Within r²SCAN+rVV10, layered hexagonal (held flat) Ga0.75Sc0.25N with compensating vacancies on 4.17% of the cation sites and compensating vacancies on 4.17% of the N sites (stress-free, one quasi-random Ga34Sc12N46 cell) is found to have a unit-cell dimension a of 3.405 Å and a lattice parameter c of 4.548 Å.
Within r2SCAN, polar orthorhombic ZrO2 (space group 29) with a cation-site Sn fraction of 12.5% (stress-free, one quasi-random Zr28Sn4O64 cell) (remark: not checked against measurements) is found to have a unit-cell dimension a of 5.318 Å, a b lattice parameter of 5.062 Å and a lattice parameter c of 5.104 Å.
layered h-AlN (constrained to planar sheets) (clamped to the wurtzite phase's (0001) plane at +3% biaxial strain) was studied in r²SCAN+rVV10 (remark: not checked against measurements), where its unit-cell dimension a equals 3.197 Å and its lattice parameter c equals 4.248 Å.
Within PBEsol, GaN in the zinc blende structure with zinc occupying 8.33% of the cation sites and oxygen 8.33% of the anion sites (stress-free, one quasi-random Ga44Zn4N44O4 cell) (remark: not checked against measurements) is found to have a unit-cell dimension a of 4.504 Å.
Within r²SCAN+rVV10, ZB Al0.67Sc0.33N containing 33.3% gallium (cation basis) (stress-free, one quasi-random Sc16Al16Ga16N48 cell) is found to have a unit-cell dimension a of 4.572 Å.
Within r²SCAN+rVV10, ZnO:Na,Sc (4.17 and 4.17 cat%, respectively), layered hexagonal structure with the layers fixed flat (stress-free, one quasi-random Zn44Na2Sc2O48 cell) (remark: not checked against measurements) is found to have a unit-cell dimension a of 3.436 Å and a lattice parameter c of 4.443 Å.
Within r2SCAN, polar orthorhombic (Pca21) HfO2 with N on 3.12% of the anion sites and compensating vacancies on 1.56% of the O sites ((001) film at +2% biaxial strain, Hf32O61N2 cell) (remark: not checked against measurements) is found to have a unit-cell dimension a of 5.347 Å, a b lattice parameter of 5.133 Å and a lattice parameter c of 5.022 Å.
Within HSE06, polar orthorhombic (Pca21) ZrO2 with Y on 3.12% of the cation sites and V on 3.12% of the cation sites (stress-free, one quasi-random Zr30YVO64 cell) (remark: not checked against measurements) is found to have a unit-cell dimension a of 5.298 Å, a b lattice parameter of 5.059 Å and a lattice parameter c of 5.089 Å.
Zr3Cu4Ge2 (P-62m, #189) was studied in r2SCAN, where its length of lattice vector a equals 6.406 Å and its c equals 4.005 Å.
the 4-formula-unit perovskite SrTiO3 cell containing 1 Ga in place of Ti and 1 H on interstitial sites (lowest arrangement found, stress-free, space group Pm, pseudocubic axes a ≤ b ≤ c) was studied in LDA (remark: not checked against measurements), where its length of lattice vector a equals 3.826 Å, its b-axis lattice constant equals 3.892 Å, its c equals 3.893 Å, its V/f.u. equals 57.97 Å^3, its average cation–anion–cation bond angle between linked octahedra equals 169.3 degrees and its maximum absolute deviation of the lattice angles α, β, γ from 90° equals 0.2 degrees.
Within LDA, polar orthorhombic (Pca21) HfO2 with Ti on 6.25% of the cation sites ((001) film at +2% biaxial strain, one quasi-random Hf30Ti2O64 cell) (remark: not checked against measurements) is found to have a unit-cell dimension a of 5.273 Å, a b lattice parameter of 5.057 Å and a lattice parameter c of 4.925 Å.
Within r²SCAN+rVV10, polar orthorhombic (Pca21) Hf0.5Zr0.5O2 with Sn on 6.25% of the cation sites and uncompensated vacancies on 1.56% of the O sites (stress-free, one quasi-random Hf15Zr15Sn2O63 cell) (remark: not checked against measurements) is found to have a unit-cell dimension a of 5.264 Å, a b lattice parameter of 5.029 Å and a lattice parameter c of 5.073 Å.